[BEEF-vdW on rev-vdW-DF2 geometries] unmodified platinum (111), ordered monolayer of the thiol C11H24OS (R-SH → RS* + ½ H2, R = 11-hydroxyundecyl), molecules packed at 3.75 per nm², 1 to a cell (remark: this kind of calculation missed its lab check; such changes were mostly too negative): overlayer-induced change in work function ΔW = -2.06 eV
[optB88-vdW on rev-vdW-DF2 geometries] bare tetragonal SrTiO3(001), SrO-ended, ordered monolayer of the thiol C18H38S (R-SH → RS* + H*, R = octadecyl, H* on a surface anion), 3.3 molecules per nm², 1 per cell (remark: this kind of calculation missed its lab check; such changes were mostly too negative): work function shift relative to the uncoated surface, from the vacuum potential step in the absence of band bending = 2.44 eV
[rev-vdW-DF2] hydroxylated wurtzite ZnO(0001), with 5.6 bridging OH per nm², ordered monolayer of the aminosilane C12H29NSi (O-H* + R-SiMe2(NMe2) → O-SiMe2R* + HNMe2, R = octyl), molecules packed at 2.77 per nm², 1 to a cell (remark: this kind of calculation missed its lab check; the polar slab has an unscreened field; such changes were mostly too negative): work function shift relative to the uncoated surface, from the vacuum potential step in the absence of band bending = 0.76 eV
[rev-vdW-DF2] unmodified copper (110), ordered monolayer of the amine C18H39N (R-NH2 → RNH2*, R = octadecyl), molecules packed at 4.46 per nm², 2 to a cell (remark: this kind of calculation missed its lab check; such changes were mostly too negative; a thicker slab binds a little more weakly): overlayer-induced change in work function ΔW = -2.52 eV